Li2CrO4 [Fd-3m] by r2SCAN, with polar phonons by Feynman's polaron => phonon-renormalised electron mass (Fröhlich polaron) 6.393 mₑ, phonon-renormalized hole mass (Fröhlich polaron) 4.204 mₑ